Calculated properties

Task: estimate the r2SCAN meta-GGA result for interstitial Ru in rhombohedral LaAlO3 (space group R-3c).
Answer: distance from the Ru atom to its nearest neighbour, O (charge 0) 2.09 Å